DFT results

H-covered Si(100)-p(2×1) with all dimers doubly occupied (one H per dimer Si), C atom (in C4F5; bonded to 2 F and C; 2.6 Å above the adsorbate-free surface's top heavy atom) of reacted hexafluorobutadiene (split into C4F5 (on Si) and F (on Si)), 0.85 nm⁻² coverage; r²SCAN on r²SCAN+rVV10 geometries (remark: other products may be lower; less sure, as electrons probably drifted into a level that the hole pulls down); final-state Bader charge of C, including the core-hole charge: 0.26 e; ΔN_Bader of the adsorbate (core-hole state minus ground state, overestimates charge transfer): 0.31
clean Si0.5Ge0.5(001)-2×1, strained to the lattice of Si (−2.0%), reaction SiH3CH3(g) → SiH2CH3* + H* (dissociative adsorption) at the two atoms of one dimer (bare Ge and bare Ge), 2.36 nm² cell; transition-state theory on rev-vdW-DF2//r²SCAN+rVV10 (remark: r2SCAN+rVV10 missed its lab check on barriers; one random arrangement of the alloy); decadic logarithm of the rate per available site in 1/s, from the gas phase over the barrier, at 1 Torr and 400 °C: 0.1; decadic logarithm of the rate per available site in 1/s, from the gas phase over the barrier, at 1 Torr and 600 °C: 0.7; decadic logarithm of the rate per available site in 1/s, from the gas phase over the barrier, at 1 Torr and 800 °C: 1.1; decadic logarithm of the rate per available site in 1/s, from the gas phase over the barrier, at 1 Torr and 1000 °C: 1.4; log10[k(400 °C)/s⁻¹], starting from the adsorbed state: 7.8; log10[k(600 °C)/s⁻¹], starting from the adsorbed state: 8.9
rearranged form of bare β-Ga2O3(010), after adsorbing 7.3 H per nm², reaction 1/2 H2(g) → H(surface), 1.37 nm² cell; rev-vdW-DF2//r²SCAN+rVV10 (remark: not checked against measurements; a rebuilt layer, which a real surface needn't reach); ΔE_r averaged over coverage from 0 to this value: -0.55 eV; interval-averaged reaction energy (coverage from 2.9/nm² to the current coverage): -0.50 eV
amorphous SiO2 with 4.1 OH per nm², reaction O-[C3H9Si]* + SiH(NMe2)3 → O-SiH(NMe2)2* + [C3H9Si]NMe2 (SiH(NMe2)3 = tris(dimethylamino)silane) at a full inhibitor layer of (dimethylamino)trimethylsilane (bound by SiMe3(NMe2) + H* → SiC3H9* + C2H7N; 2.8 per nm²), less one molecule per cell,, 1.45 nm² cell; ωB97M-V//r²SCAN+rVV10 (remark: not checked against measurements; one patch of a glass that a learned potential made; the slab has a lower form); TS energy relative to separated reactants: 1.41 eV; activation barrier relative to the adsorbed state: 2.21 eV; E(adsorbed products) − E(separated reactants): -0.41 eV; reaction energy between isolated reactants and isolated products: -0.03 eV
glassy InGaZnO4, In atom (bonded to 5 O; 3.07 Å from the defect) at interstitial H (charge -1; as H on metal; nearest metals In at 1.8 Å, In at 2.0 Å, Ga at 3.0 Å, Ga at 3.0 Å and In at 3.1 Å); HSE06 on r²SCAN geometries (remark: such values missed their lab check, which had only other elements; a learned potential made the glass; usually not the lowest form at this charge; includes a lasting rearrangement of the glass; the sign means little, as η is near 1); C_Q (e²qQ/h) of ¹¹⁵In: -226 MHz
the reaction Mo(CH3NCH2)(N(CH3)2)3* → Mo(N(CH3)2)3* + CH3NCH2* on Mo(110); optB88-vdW//rev-vdW-DF2 (remark: this method puts whole depositions too far uphill); reaction energy for separately adsorbed reactants and products: -1.20 eV
interstitial hydrogen near the interface between amorphous Al2O3 and the underlying amorphous InGaZnO4, on the a-Al2O3 side, 5.2 Å from interface 2, bonds: 1 O at charge +1, 1 Al at charge -1; HSE06 (remark: one site in one model; shallow levels aren't counted); q for E_VBM ≤ E_F ≤ E_CBM in a-InGaZnO4: 1 e
the gas-phase dissociative ionization e⁻ + W(PF3)3 → W(PF3)2 + PF3⁺ + 2 e⁻; B2GP-PLYP-D3(BJ)//ωB97X-D3(BJ) (remark: not checked against measurements); E_th (thermochemical, 0 K): 14.44 eV